First-principles data

According to PBE, Cl-site Te (Te(Cl)) in matlockite-type BaFCl in P4/nmm, No. 129 (site fraction 1/8) has a lattice parameter along the a axis of 4.488 Å, a c-axis length of 7.449 Å, a mean dopant-site bond length (CN = 9) of 3.440 Å and a volumetric strain based on volume per atom of 3.463 %.

According to PBE, the (001) surface of Ru3Rh in Cmcm (8.6 Å film) has a surface formation energy of 2.46 J m⁻².

At the SevenNet-l3i5 (machine-learned potential) level, a neutral F interstitial in Ge3Si7 in Cm (30-atom cell, Si-rich) shows a defect formation enthalpy ΔH_f of -1.25 eV.

At the PBEsol level, Ge1 O4 Si1 in Pmn21, No. 31 shows a lattice parameter along the a axis of 2.782 Å, a b lattice parameter of 8.656 Å, a c-axis length of 4.304 Å, a density of 5.277 g/cm^3, a ⟨d_NN⟩ of 1.814 Å and a minimum distance between any two atoms of 1.791 Å.

According to LDA, the Ag1 Te2 Y1 (100) surface in P-421m, No. 113 (3.5 Å thick film) has an EA of 4.29 eV.

At the PBE level, Ge3 N8 Si3 in R3, No. 146 shows a lattice parameter along the a axis of 9.473 Å and a c-axis length of 5.817 Å.

According to r2SCAN+rVV10, a two-dimensional structure of molybdomenite (lead(II) selenite) (thickness of 3 layers) has an ionization potential (IP) of 5.99 eV.

At the LDA level, a two-dimensional structure of nickel(II) metavanadate in C2/m, No. 12 (thickness of 2 layers) shows a maximum local spin moment of 1.465 Bohr magnetons.

According to PBEsol, a neutral H interstitial defect (H(i)) in hafnium silicon selenide in P4/nmm, No. 129 (24-atom supercell, elemental reference states) (remark: doubtful: it includes the strain energy of another functional's geometry) has a defect formation enthalpy ΔH_f of 0.73 eV.

At the PBEsol level, the Pd1 Si2 Ti1 (100) surface in Pmn21, No. 31 (3.9 Å thick film) shows an electron work function of 4.61 eV.

At the r2SCAN level, Ge-site Bi (Bi(Ge)) (site 1 of 2) in Ge1 Si3 Ti2 in P2, No. 3 (site fraction 1/6) shows a density of states within about 0.4 eV of the Fermi energy of 0.328 states/eV per atom.

At the PBE level, S1 Se1 Te4 Zn6 in C222, No. 21 shows a theoretical band gap E_g of 0.95 eV.

According to PET-OMat-S (machine-learned potential), the Si4 Ta1 W1 (100) surface in Cmmm, No. 65 (6.9 Å thick film) has a surface formation energy of 1.98 J m⁻².

At the r2SCAN level, the C3 Nb2 Ta2 (11-20) surface in R3m, No. 160 (7.8 Å thick film) shows a theoretical band gap E_g of 0.00 eV.

At the PBE level, the Pt1 Sn3 Te8 (10-10) surface in P-3m1, No. 164 (11.1 Å thick film) shows an electron work function of 4.89 eV.

According to PBEsol, the Cu3 Ni2 (001) surface in C2/m, No. 12 (5.3 Å thick film) has a ⟨d_NN⟩ of 2.406 Å, a distance between the top and bottom atomic planes of the slab of 4.062 Å and a minimum distance between any two atoms of 2.404 Å.